Within DFT (PBEsol), a single Ir adatom at a B-type step on Ir(111) with In in every other edge site (remark: the same calculation in r2SCAN+rVV10 missed its lab check on barriers; the adatom is metastable, as it's lower once it enters or rearranges the surface; it may sink or react before it hops; the added element's arrangement is assumed) is found to have a push-out barrier for step descent, from the upper edge of 0.411 eV and a saddle-point energy for step descent by exchange relative to the terrace-diffusion saddle point of -0.120 eV.

Within r2SCAN+rVV10, a single Ru adatom at a B step (with a triangular microfacet), with Sn in every third site of its edge, of Ru(0001) (remark: this method missed its lab check on barriers; the program warned about an electronic state; functionals disagree on its spin; the slab's magnetism may be an artefact; the added element's arrangement is assumed) is found to have a push-out barrier for step descent, from the upper edge of 0.371 eV and a saddle-point energy for step descent by exchange relative to the terrace-diffusion saddle point of 0.101 eV.